Relaxed structures from a DFT study of a Si dangling bond (backed by two Si and one Ge, a centre of the Pb family) near the interface of SiO2 on Si0.5Ge0.5(001) strained to Si

They can include metastable forms and reference structures, such as a clean host or a free molecule. Learned potentials proposed many of the starting structures, and made any amorphous part.

A reaction's end (FGe44H6O69Si89, net moment 1 μB), relaxed in r2SCAN:
209
Lattice="10.8886 0 0 0 10.8886 0 0.5626 0.159 30.5215" pbc="T T T"
O 2.863 8.156 0.131
O 8.378 2.665 0.25
Si 4.398 4.145 0.633
Si 1.69 7.082 0.584
Si 3.935 9.317 0.622
Si 1.317 1.239 0.708
Si 9.138 9.101 0.742
Si 7.282 1.54 0.763
Si 9.446 3.781 0.837
Si 7.501 7.346 0.756
Si 2.798 5.392 1.865
Ge 5.621 8.226 1.938
Ge 5.722 2.798 2.049
Si 8.313 5.493 1.993
Ge 0.139 8.229 1.96
Si 2.812 10.874 2
Si 8.28 10.818 2.114
Ge 0.107 2.634 2.173
Ge 4.206 6.761 3.302
Ge 4.22 1.384 3.356
Si 1.535 4.081 3.394
Ge 9.715 6.788 3.425
Si 1.492 9.549 3.427
Si 7.023 4.157 3.471
Si 6.88 9.549 3.48
Ge 9.623 1.261 3.555
Si 2.879 8.171 4.738
Si 2.891 2.762 4.786
Ge 0.174 5.394 4.849
Ge 5.558 5.431 4.829
Si 8.308 8.189 4.791
Si 8.325 2.76 4.852
Ge 0.148 10.806 4.926
Ge 5.535 10.895 4.867
Ge 1.554 1.378 6.221
Ge 6.967 1.39 6.244
Si 4.198 4.08 6.234
Ge 1.573 6.813 6.211
Ge 6.978 6.821 6.219
Si 4.16 9.505 6.213
Si 9.669 4.062 6.254
Si 9.615 9.481 6.269
Si 2.874 5.418 7.639
Si 8.305 5.404 7.615
Ge 0.153 8.165 7.639
Ge 5.582 8.21 7.63
Si 2.846 10.848 7.621
Si 8.294 10.862 7.641
Ge 0.165 2.738 7.662
Ge 5.589 2.769 7.654
Ge 4.188 1.349 9.011
Ge 9.654 6.76 9.027
Si 1.519 9.524 9.041
Si 6.954 9.544 9.05
Ge 9.641 1.344 9.062
Si 1.553 4.076 9.051
Si 6.991 4.092 9.055
Ge 4.21 6.804 9.056
Si 2.894 2.736 10.439
Si 2.861 8.204 10.448
Si 8.306 8.165 10.391
Ge 5.56 10.887 10.448
Si 8.313 2.752 10.467
Ge 5.61 5.415 10.468
Ge 11.038 5.377 10.45
Ge 11.035 10.839 10.471
Ge 1.546 6.773 11.84
Si 9.61 9.474 11.808
Ge 1.57 1.353 11.852
Ge 6.927 1.399 11.872
Si 4.231 4.062 11.857
Si 9.669 4.062 11.882
Ge 7.013 6.812 11.867
Si 4.177 9.566 11.854
Si 2.918 5.401 13.241
Ge 10.964 8.108 13.207
Ge 5.592 8.242 13.202
Si 8.241 10.801 13.164
Ge 11.078 2.724 13.262
Si 8.347 5.412 13.287
Si 2.873 10.882 13.322
Ge 5.572 2.791 13.367
Ge 9.621 1.241 14.504
Si 1.467 9.431 14.55
Si 1.601 4.073 14.649
Ge 4.274 6.833 14.614
Si 7.026 4.145 14.744
Si 6.933 9.539 14.658
Ge 4.185 1.391 14.816
Ge 9.647 6.772 14.763
Si 10.949 10.705 15.862
Si 8.382 2.65 15.962
Si 2.815 8.161 15.966
Ge 11.141 5.38 16.094
Ge 5.822 5.71 16.124
Si 8.263 8.23 16.083
Si 3.037 2.991 16.21
Ge 5.628 10.88 16.172
O 1.105 0.846 16.595
Si 10.093 3.591 17.24
Si 3.991 9.6 17.318
Si 7.325 1.158 17.42
Si 4.242 4.595 17.359
Si 1.842 6.577 17.4
Si 9.444 9.743 17.364
Si 0.826 1.985 17.713
O 2.314 2.644 17.702
Ge 6.926 7.2 17.778
O 3.075 5.623 17.914
O 8.427 10.925 17.916
O 5.019 3.957 18.641
H 9.668 3.974 18.6
O 6.828 2.004 18.727
O 1.117 7.185 18.726
O 10.015 8.959 18.694
Si 5.306 8.585 18.898
O 0.365 1.203 19.059
Si 6.333 3.396 19.387
O 7.55 4.478 19.421
Si 10.641 7.655 19.438
O 9.594 6.407 19.451
Si 8.009 6.033 19.649
O 5.929 9.864 19.741
O 4.767 7.532 20.042
F 2.813 9.736 20.142
Si 10.927 1.247 20.632
H 2.131 10.244 20.559
O 5.873 3.096 20.892
O 11.021 8.119 20.946
O 9.346 1.176 20.994
O 0.689 2.591 21.203
O 7.761 6.338 21.241
Si 5.628 10.412 21.24
O 0.707 10.754 21.243
O 4.639 0.796 21.338
O 3.277 2.993 21.512
Si 4.569 7.675 21.648
Si 4.731 2.356 21.756
O 7.034 10.924 21.84
O 1.59 4.97 21.924
Si 10.904 9.41 21.902
O 3.047 7.273 22.017
Si 8.584 0.269 22.118
Si 1.805 3.355 22.084
O 4.982 9.186 22.088
O 9.338 9.723 22.143
O 5.522 6.653 22.461
Si 7.025 6.117 22.675
Si 2.341 6.077 22.839
O 7.021 4.557 23.139
O 5.217 2.557 23.29
O 0.773 9.159 23.294
O 8.746 0.983 23.549
O 1.561 2.815 23.584
O 3.481 5.24 23.628
O 7.707 6.977 23.871
O 1.352 6.693 23.953
Si 6.229 3.522 24.113
H 2.012 3.228 24.328
Si 0.668 8.057 24.474
O 10.023 7.739 24.77
Si 8.105 1.219 25.007
O 7.224 2.575 24.965
O 5.376 4.4 25.174
Si 3.94 5.127 25.162
Si 8.58 7.217 25.211
O 7.205 10.809 25.421
O 2.782 4.196 25.826
O 4.038 6.587 25.833
O 1.364 8.623 25.798
O 9.342 1.44 26.023
O 8.719 5.812 26.021
O 7.96 8.367 26.178
O 5.442 8.842 26.206
Si 6.89 9.562 26.419
H 2.825 10.611 26.359
O 0.782 2.685 26.666
Si 4.553 7.676 26.918
Si 2.152 9.447 26.944
Si 10.176 2.238 27.148
Si 2.058 3.562 27.125
O 9.378 3.614 27.488
Si 8.983 5.192 27.496
O 3.264 8.418 27.563
O 3.14 2.616 27.858
O 5.299 4.171 27.922
O 6.929 10.18 27.922
O 5.429 6.852 28.015
O 1.646 4.782 28.089
O 1.103 9.962 28.066
O 5.411 1.466 28.248
O 10.203 6.039 28.182
O 7.619 5.358 28.342
O 10.363 1.193 28.38
Si 4.595 2.832 28.527
Si 6.034 5.463 28.599
Si 6.175 0.239 28.996
Si 0.596 5.54 29.052
Si 11.026 10.77 29.082
O 9.913 9.749 29.686
O 1.412 6.733 29.777
H 7.763 7.276 29.847
O 5.106 10.222 29.813
O 7.261 0.917 29.975
O 4.452 3.129 30.114
O 10.918 4.474 30.115
H 2.45 2.292 30.224
O 5.757 5.397 30.202
O 0.952 0.332 30.398

A reaction's end (FGe44H6O69Si89, net moment 1 μB), relaxed in r2SCAN:
209
Lattice="10.8886 0 0 0 10.8886 0 0.5626 0.159 30.5215" pbc="T T T"
O 2.862 8.157 0.134
O 8.375 2.669 0.249
Si 4.403 4.144 0.627
Si 1.689 7.082 0.582
Si 3.932 9.319 0.625
Si 1.319 1.239 0.706
Si 7.5 7.349 0.75
Si 9.138 9.105 0.737
Si 7.282 1.543 0.762
Si 9.446 3.784 0.832
Si 2.799 5.391 1.859
Ge 5.62 8.226 1.936
Ge 5.721 2.799 2.049
Si 8.311 5.496 1.988
Ge 0.136 8.23 1.956
Si 2.81 10.876 2.002
Si 8.279 10.819 2.112
Ge 0.103 2.633 2.169
Ge 4.203 6.761 3.298
Ge 4.217 1.387 3.356
Si 1.533 4.081 3.387
Ge 9.711 6.791 3.421
Si 1.487 9.55 3.425
Si 7.021 4.161 3.469
Si 6.878 9.551 3.477
Ge 9.619 1.263 3.553
Si 2.874 8.171 4.734
Si 2.886 2.764 4.783
Si 8.32 2.762 4.849
Ge 0.17 5.394 4.842
Ge 5.553 5.433 4.826
Si 8.304 8.19 4.788
Ge 0.143 10.807 4.924
Ge 5.531 10.895 4.864
Ge 1.547 1.381 6.218
Ge 6.961 1.393 6.241
Si 4.191 4.082 6.231
Si 9.663 4.065 6.249
Ge 1.566 6.814 6.206
Ge 6.971 6.823 6.216
Si 4.153 9.506 6.208
Si 9.608 9.483 6.267
Si 2.865 5.42 7.636
Si 8.298 5.405 7.61
Ge 0.146 8.166 7.634
Ge 5.573 8.211 7.626
Si 2.84 10.849 7.617
Si 8.286 10.864 7.638
Ge 0.156 2.741 7.658
Ge 5.581 2.77 7.65
Ge 4.181 1.349 9.007
Si 1.542 4.079 9.046
Si 6.982 4.094 9.05
Ge 9.646 6.762 9.023
Si 1.509 9.527 9.035
Si 6.944 9.547 9.046
Ge 9.631 1.348 9.059
Ge 4.2 6.807 9.052
Si 2.882 2.735 10.432
Ge 11.027 5.379 10.448
Si 2.851 8.209 10.443
Si 8.296 8.166 10.384
Ge 5.553 10.889 10.448
Si 8.3 2.755 10.466
Ge 5.6 5.416 10.462
Ge 11.024 10.842 10.465
Ge 1.556 1.356 11.848
Si 4.218 4.059 11.846
Ge 1.534 6.781 11.833
Si 9.598 9.477 11.801
Ge 6.916 1.403 11.875
Si 9.656 4.065 11.88
Ge 7.003 6.813 11.859
Si 4.165 9.57 11.852
Si 2.906 5.402 13.225
Ge 10.95 8.114 13.201
Ge 5.583 8.244 13.197
Si 8.237 10.806 13.164
Ge 11.065 2.727 13.26
Si 8.331 5.414 13.285
Si 2.858 10.886 13.319
Ge 5.548 2.79 13.367
Ge 9.618 1.24 14.511
Si 1.45 9.438 14.546
Si 1.588 4.085 14.635
Ge 4.274 6.819 14.598
Si 7.004 4.144 14.736
Si 6.923 9.542 14.651
Ge 4.153 1.398 14.824
Ge 9.632 6.78 14.755
Si 8.355 2.647 15.949
Si 2.794 8.133 15.935
Si 10.945 10.708 15.883
Ge 11.12 5.383 16.082
Ge 5.808 5.704 16.131
Si 8.255 8.239 16.082
Si 3.004 3.009 16.215
Ge 5.615 10.887 16.166
O 1.111 0.836 16.625
Si 10.059 3.6 17.213
Si 4.023 9.527 17.27
Si 7.306 1.163 17.423
Si 4.227 4.594 17.375
Si 1.824 6.571 17.392
Si 9.429 9.748 17.376
Si 0.778 1.995 17.718
O 2.243 2.707 17.689
Ge 6.935 7.189 17.78
O 3.063 5.633 17.916
O 8.394 10.919 17.913
H 9.634 3.995 18.568
O 6.806 2.012 18.722
O 5.005 3.971 18.662
O 1.109 7.216 18.703
O 9.985 8.957 18.704
H 3.056 10.912 18.704
Si 5.313 8.575 18.912
O 11.1 1.235 19.026
Si 6.317 3.396 19.405
O 7.537 4.478 19.434
O 9.601 6.401 19.448
Si 10.637 7.663 19.445
F 2.907 0.576 19.46
Si 8.02 6.025 19.659
O 5.884 9.87 19.756
O 4.738 7.525 20.038
Si 10.927 1.216 20.628
O 5.872 3.083 20.909
O 11.041 8.114 20.943
O 9.345 1.156 21.029
O 0.704 2.573 21.166
O 7.774 6.346 21.245
O 0.709 10.749 21.224
Si 5.648 10.383 21.287
O 4.704 0.776 21.465
O 3.292 2.971 21.549
Si 4.563 7.638 21.654
Si 4.746 2.349 21.803
O 1.593 4.938 21.923
Si 10.968 9.42 21.898
O 7.084 10.801 21.863
O 3.039 7.237 22.007
Si 1.801 3.318 22.076
O 4.949 9.152 22.087
Si 8.621 0.227 22.152
O 9.402 9.7 22.213
O 5.529 6.622 22.45
Si 7.043 6.118 22.681
Si 2.334 6.044 22.841
O 7.061 4.563 23.155
O 5.237 2.591 23.33
O 0.855 9.136 23.28
O 8.727 0.981 23.569
O 1.53 2.792 23.579
O 3.489 5.229 23.631
O 7.704 6.998 23.871
O 1.347 6.661 23.956
Si 6.258 3.547 24.141
H 2.005 3.189 24.317
Si 0.689 8.047 24.46
O 10.032 7.76 24.742
Si 8.103 1.226 25.027
O 7.243 2.599 25.002
O 5.406 4.447 25.187
Si 3.949 5.133 25.166
Si 8.595 7.239 25.201
O 7.187 10.828 25.445
O 2.806 4.187 25.831
O 4.022 6.597 25.833
O 1.37 8.593 25.802
O 9.346 1.43 26.042
O 8.738 5.832 26.012
O 7.976 8.386 26.174
O 5.451 8.836 26.208
H 2.814 10.605 26.337
Si 6.893 9.565 26.426
O 0.79 2.685 26.66
Si 4.551 7.678 26.919
Si 2.15 9.442 26.935
Si 10.185 2.243 27.149
Si 2.066 3.561 27.122
O 9.389 3.625 27.479
Si 8.991 5.202 27.484
O 3.271 8.431 27.57
O 3.14 2.612 27.867
O 5.303 4.162 27.922
O 6.93 10.167 27.937
O 5.422 6.845 28.014
O 1.647 4.782 28.084
O 1.099 9.965 28.053
O 5.412 1.459 28.246
O 10.206 6.046 28.184
O 7.622 5.363 28.325
O 10.378 1.21 28.392
Si 4.597 2.826 28.527
Si 6.037 5.459 28.59
Si 6.175 0.236 28.999
Si 0.599 5.541 29.047
Si 11.033 10.775 29.077
O 9.916 9.759 29.683
O 1.416 6.733 29.774
H 7.76 7.277 29.841
O 5.102 10.227 29.821
O 7.259 0.919 29.977
O 4.459 3.123 30.115
O 10.921 4.477 30.114
H 2.451 2.298 30.228
O 5.767 5.391 30.197
O 0.969 0.323 30.394

A reaction's end (FGe44H6O69Si89, net moment 1 μB), relaxed in r2SCAN:
209
Lattice="10.8886 0 0 0 10.8886 0 0.5626 0.159 30.5215" pbc="T T T"
O 2.864 8.161 0.133
O 8.376 2.671 0.247
Si 4.403 4.146 0.631
Si 1.692 7.086 0.584
Si 3.936 9.322 0.622
Si 1.323 1.238 0.706
Si 9.141 9.105 0.741
Si 7.283 1.544 0.759
Si 9.447 3.784 0.834
Si 7.502 7.351 0.751
Si 2.799 5.394 1.862
Ge 5.621 8.229 1.934
Ge 5.723 2.801 2.05
Si 8.312 5.498 1.989
Ge 0.139 8.233 1.96
Si 2.816 10.88 2.002
Si 8.278 10.822 2.112
Ge 0.103 2.63 2.169
Ge 4.204 6.765 3.298
Ge 4.218 1.391 3.358
Si 1.53 4.083 3.387
Ge 9.711 6.794 3.423
Si 1.49 9.556 3.425
Si 7.022 4.164 3.469
Si 6.875 9.554 3.478
Ge 9.617 1.266 3.554
Si 2.876 8.176 4.734
Si 2.885 2.768 4.783
Ge 0.168 5.397 4.844
Ge 5.553 5.437 4.825
Si 8.303 8.194 4.788
Si 8.32 2.767 4.85
Ge 0.143 10.811 4.924
Ge 5.529 10.899 4.866
Ge 1.544 1.388 6.219
Ge 6.96 1.397 6.24
Si 4.19 4.088 6.23
Ge 1.566 6.819 6.204
Ge 6.969 6.829 6.217
Si 4.151 9.512 6.213
Si 9.661 4.071 6.252
Si 9.607 9.488 6.266
Ge 5.579 2.774 7.648
Si 2.865 5.427 7.634
Si 8.295 5.411 7.612
Ge 0.146 8.171 7.631
Ge 5.574 8.218 7.629
Si 2.831 10.854 7.619
Si 8.286 10.87 7.637
Ge 0.154 2.748 7.661
Ge 4.176 1.355 9.003
Si 1.543 4.088 9.047
Si 6.976 4.098 9.049
Ge 9.646 6.77 9.02
Si 1.497 9.535 9.04
Si 6.948 9.554 9.048
Ge 9.625 1.356 9.06
Ge 4.196 6.816 9.052
Si 2.88 2.743 10.428
Ge 11.025 5.388 10.447
Si 2.843 8.218 10.442
Si 8.305 8.176 10.386
Ge 5.547 10.895 10.441
Si 8.294 2.761 10.466
Ge 5.595 5.423 10.459
Ge 11.009 10.848 10.473
Ge 1.552 1.364 11.841
Si 4.211 4.071 11.844
Ge 1.523 6.797 11.838
Ge 7.009 6.818 11.846
Si 9.583 9.491 11.825
Si 4.16 9.577 11.847
Ge 6.9 1.411 11.871
Si 9.653 4.073 11.876
Si 2.888 5.407 13.22
Ge 10.956 8.134 13.224
Ge 5.581 8.237 13.173
Si 8.19 10.807 13.179
Ge 11.057 2.729 13.252
Si 8.336 5.428 13.277
Si 2.86 10.903 13.31
Ge 5.547 2.807 13.364
Ge 9.602 1.238 14.489
Si 1.573 4.091 14.635
Ge 4.287 6.814 14.583
Si 1.487 9.452 14.571
Si 7.018 4.15 14.727
Si 6.871 9.533 14.673
Ge 4.144 1.421 14.815
Ge 9.622 6.797 14.763
Si 8.37 2.658 15.938
Si 2.855 8.135 15.916
Si 10.939 10.726 15.864
Ge 11.127 5.41 16.077
Ge 5.809 5.694 16.116
Si 8.232 8.249 16.087
Si 2.991 3.021 16.214
Ge 5.55 10.877 16.165
O 1.055 0.928 16.564
Si 10.05 3.636 17.232
Si 7.285 1.177 17.385
Si 4.218 4.603 17.364
Si 1.846 6.608 17.384
Si 9.42 9.767 17.361
H 2.463 9.847 17.557
Si 0.767 2.032 17.719
O 2.24 2.723 17.695
Si 3.933 10.033 17.747
Ge 6.869 7.218 17.766
O 3.065 5.65 17.915
O 8.388 10.946 17.882
F 3.881 0.498 18.65
H 9.593 4.038 18.573
O 6.811 2.036 18.688
O 4.987 3.978 18.654
O 1.091 7.236 18.68
O 9.979 8.99 18.697
O 11.197 1.214 19.037
Si 5.287 8.579 18.957
Si 6.308 3.407 19.381
O 7.511 4.508 19.415
O 9.561 6.438 19.421
Si 10.617 7.681 19.423
Si 7.978 6.06 19.643
O 6.022 9.788 19.826
O 4.732 7.514 20.083
Si 10.939 1.215 20.63
O 5.871 3.074 20.885
O 11.039 8.114 20.922
O 9.353 1.152 21.012
O 0.696 2.576 21.182
O 7.748 6.356 21.239
O 0.725 10.747 21.226
Si 5.681 10.377 21.307
O 4.69 0.755 21.384
O 3.286 2.947 21.525
Si 4.565 7.647 21.696
Si 4.745 2.324 21.764
O 1.607 4.94 21.917
Si 10.963 9.413 21.884
O 7.074 10.871 21.936
O 3.039 7.256 22.05
Si 1.809 3.32 22.076
O 4.956 9.166 22.119
Si 8.635 0.238 22.155
O 9.392 9.696 22.176
O 5.527 6.634 22.498
Si 7.042 6.111 22.684
Si 2.333 6.042 22.853
O 7.048 4.549 23.136
O 5.239 2.552 23.293
O 0.836 9.121 23.269
O 8.806 0.967 23.58
O 1.55 2.797 23.581
O 3.486 5.217 23.634
O 7.73 6.974 23.871
O 1.335 6.647 23.965
Si 6.253 3.515 24.11
H 2.024 3.196 24.318
Si 0.688 8.043 24.461
O 10.035 7.764 24.771
Si 8.128 1.211 25.018
O 7.251 2.57 24.96
O 5.4 4.398 25.17
Si 3.958 5.115 25.165
Si 8.601 7.224 25.212
O 7.213 10.808 25.425
O 2.806 4.184 25.835
O 4.053 6.578 25.831
O 1.391 8.606 25.784
O 8.744 5.817 26.021
O 9.344 1.43 26.06
O 7.966 8.364 26.182
O 5.45 8.838 26.202
Si 6.897 9.559 26.419
H 2.833 10.607 26.357
O 0.79 2.685 26.666
Si 4.561 7.672 26.914
Si 2.16 9.439 26.934
Si 2.067 3.56 27.128
Si 10.189 2.24 27.163
O 9.394 3.62 27.499
Si 8.995 5.197 27.497
O 3.273 8.414 27.562
O 3.141 2.612 27.872
O 5.301 4.169 27.922
O 6.931 10.174 27.925
O 5.435 6.851 28.016
O 1.649 4.784 28.087
O 1.101 9.952 28.05
O 5.417 1.466 28.245
O 10.207 6.047 28.192
O 7.625 5.359 28.335
O 10.39 1.205 28.401
Si 4.599 2.83 28.528
Si 6.04 5.462 28.595
Si 6.178 0.239 28.994
Si 0.603 5.542 29.052
Si 11.044 10.766 29.079
O 9.923 9.755 29.687
O 1.419 6.736 29.777
H 7.763 7.281 29.842
O 5.106 10.227 29.815
O 7.263 0.918 29.974
O 4.462 3.126 30.116
O 10.926 4.477 30.119
H 2.45 2.303 30.23
O 5.765 5.396 30.2
O 0.988 0.311 30.392

A reaction's end (FGe44H6O69Si89, net moment 1 μB), relaxed in r2SCAN:
209
Lattice="10.8886 0 0 0 10.8886 0 0.5626 0.159 30.5215" pbc="T T T"
O 2.862 8.153 0.135
O 8.375 2.664 0.249
Si 4.394 4.14 0.632
Si 1.689 7.079 0.587
Si 3.933 9.314 0.627
Si 1.321 1.228 0.706
Si 9.136 9.098 0.744
Si 7.28 1.538 0.763
Si 9.445 3.778 0.835
Si 7.5 7.344 0.756
Si 2.797 5.389 1.867
Ge 5.62 8.223 1.94
Ge 5.718 2.794 2.048
Si 8.311 5.49 1.993
Ge 0.136 8.226 1.962
Si 2.813 10.872 2.006
Si 8.278 10.816 2.115
Ge 0.105 2.626 2.168
Ge 4.204 6.758 3.303
Ge 4.218 1.382 3.36
Si 1.531 4.075 3.392
Ge 9.711 6.786 3.426
Si 1.488 9.547 3.429
Si 7.02 4.155 3.47
Si 6.878 9.547 3.481
Ge 9.62 1.259 3.555
Si 2.876 8.169 4.739
Si 2.887 2.76 4.787
Ge 0.171 5.39 4.848
Ge 5.555 5.429 4.829
Si 8.306 8.187 4.792
Si 8.321 2.759 4.851
Ge 0.145 10.804 4.927
Ge 5.533 10.892 4.869
Ge 1.55 1.377 6.222
Ge 6.964 1.39 6.245
Si 4.194 4.079 6.235
Ge 1.569 6.811 6.211
Ge 6.974 6.82 6.22
Si 4.156 9.503 6.213
Si 9.664 4.061 6.254
Si 9.611 9.48 6.27
Si 2.869 5.418 7.64
Si 8.301 5.403 7.615
Ge 0.15 8.164 7.638
Ge 5.577 8.209 7.631
Si 2.842 10.847 7.621
Si 8.29 10.862 7.642
Ge 0.16 2.738 7.662
Ge 5.585 2.768 7.655
Ge 4.184 1.348 9.011
Ge 9.65 6.76 9.027
Si 1.513 9.525 9.041
Ge 9.635 1.345 9.063
Si 1.547 4.076 9.051
Si 6.986 4.092 9.055
Ge 4.205 6.805 9.056
Si 6.949 9.545 9.051
Si 2.888 2.735 10.437
Si 2.855 8.207 10.448
Si 8.302 8.166 10.39
Ge 5.556 10.888 10.45
Si 8.306 2.753 10.469
Ge 5.605 5.416 10.467
Ge 11.033 5.378 10.451
Ge 11.03 10.841 10.471
Ge 1.54 6.776 11.839
Si 9.603 9.477 11.807
Ge 1.563 1.355 11.852
Ge 6.919 1.401 11.876
Si 4.224 4.06 11.853
Si 9.662 4.064 11.883
Ge 7.007 6.814 11.865
Si 4.17 9.569 11.856
Si 2.913 5.401 13.235
Ge 10.961 8.115 13.205
Ge 5.587 8.243 13.201
Si 8.236 10.803 13.167
Ge 11.072 2.728 13.263
Si 8.339 5.415 13.285
Si 2.865 10.886 13.324
Ge 5.557 2.79 13.37
Ge 9.619 1.241 14.508
Si 1.595 4.081 14.646
Ge 4.271 6.83 14.608
Si 1.462 9.435 14.554
Si 7.015 4.145 14.737
Si 6.921 9.545 14.659
Ge 4.165 1.398 14.826
Ge 9.641 6.78 14.756
Si 10.95 10.711 15.873
Si 8.371 2.654 15.954
Si 2.816 8.156 15.959
Ge 11.133 5.39 16.086
Ge 5.814 5.705 16.123
Si 8.261 8.239 16.077
Si 3.013 2.998 16.224
Ge 5.613 10.885 16.174
O 1.109 0.848 16.608
Si 10.082 3.602 17.219
Si 3.987 9.588 17.319
Si 7.314 1.163 17.413
Si 4.231 4.598 17.365
Si 1.837 6.582 17.394
Si 9.436 9.751 17.366
Si 0.796 1.99 17.717
O 2.271 2.682 17.709
Ge 6.936 7.192 17.773
O 3.071 5.633 17.919
O 8.404 10.922 17.911
H 9.659 3.995 18.576
O 6.811 2.006 18.723
O 5.013 3.971 18.654
O 1.118 7.211 18.714
O 9.993 8.96 18.695
Si 5.324 8.581 18.885
O 11.116 1.229 19.028
Si 6.337 3.405 19.38
O 7.557 4.479 19.413
Si 10.643 7.669 19.44
F 2.872 0.372 19.493
O 9.606 6.41 19.459
Si 8.023 6.032 19.647
O 5.955 9.858 19.744
O 4.751 7.554 20.041
H 3.459 0.582 20.206
Si 10.918 1.243 20.623
O 5.889 3.107 20.894
O 11.038 8.133 20.939
O 9.334 1.21 21.028
O 0.71 2.601 21.148
O 7.763 6.327 21.241
Si 5.676 10.402 21.243
O 4.662 0.799 21.293
O 0.679 10.783 21.258
O 3.292 2.97 21.52
Si 4.574 7.678 21.649
Si 4.756 2.372 21.761
O 1.618 4.97 21.895
Si 10.923 9.437 21.888
O 7.043 10.933 21.88
O 3.052 7.282 22.014
Si 8.61 0.27 22.14
Si 1.803 3.35 22.056
O 4.95 9.209 22.069
O 9.34 9.714 22.14
O 5.538 6.678 22.466
Si 7.036 6.117 22.678
Si 2.344 6.076 22.827
O 7.009 4.559 23.147
O 5.248 2.525 23.291
O 0.776 9.159 23.288
O 8.764 0.964 23.582
O 1.54 2.826 23.558
O 3.49 5.248 23.618
O 1.345 6.685 23.934
O 7.722 6.973 23.872
Si 6.238 3.513 24.124
H 1.98 3.242 24.307
Si 0.673 8.057 24.46
O 10.033 7.736 24.785
Si 8.108 1.21 25.029
O 7.239 2.577 24.975
O 5.359 4.374 25.175
Si 3.933 5.121 25.157
Si 8.589 7.217 25.217
O 7.189 10.811 25.434
O 2.763 4.199 25.81
O 4.044 6.577 25.834
O 1.386 8.61 25.782
O 8.718 5.81 26.027
O 9.333 1.424 26.059
O 7.96 8.368 26.178
O 5.44 8.834 26.206
Si 6.885 9.557 26.426
H 2.832 10.603 26.366
O 0.779 2.681 26.663
Si 4.553 7.667 26.921
Si 2.154 9.437 26.939
Si 2.055 3.561 27.117
Si 10.179 2.235 27.165
O 9.382 3.614 27.498
Si 8.986 5.191 27.502
O 3.263 8.407 27.567
O 3.146 2.619 27.842
O 5.307 4.166 27.922
O 6.923 10.169 27.931
O 5.431 6.847 28.018
O 1.646 4.779 28.086
O 1.093 9.949 28.052
O 5.409 1.462 28.248
O 10.206 6.04 28.184
O 10.382 1.199 28.401
O 7.623 5.357 28.35
Si 4.595 2.83 28.523
Si 6.037 5.459 28.603
Si 6.171 0.236 29
Si 0.599 5.537 29.052
Si 11.034 10.759 29.083
O 9.914 9.747 29.687
O 1.416 6.728 29.778
H 7.76 7.277 29.847
O 5.099 10.223 29.819
O 7.259 0.915 29.975
O 4.444 3.13 30.109
O 10.918 4.471 30.114
H 2.446 2.281 30.218
O 5.756 5.393 30.205
O 0.976 0.303 30.397
